DFT results

TaNbC2 (P4/mmm), +1.5% biaxial strain in the (110) plane by PBEsol → volume per atom 11 Å3/atom
PdCu2Sn (No. 187) by PET-OMat-S (machine-learned potential) → volume per atom 17 Å3/atom
tetragonal strontium hafnate (No. 140) by LDA → volume per atom 13 Å3/atom
MgZnO2 (P3m1) by MACE-MPA-0+D3(BJ) (machine-learned potential) → volume per atom 12 Å3/atom
BiInN2 (No. 123) by PET-MAD-S 1.6 (machine-learned potential) → volume per atom 15 Å3/atom
PbZnS2 (R-3m), at 4 GPa by PBEsol → volume per atom 20 Å3/atom
ordered PbS0.2Te0.8 (No. 139), at 1 GPa by PBEsol → volume per atom 31 Å3/atom
ordered Sn0.25Si0.75 (No. 115) by RPBE → volume per atom 24 Å3/atom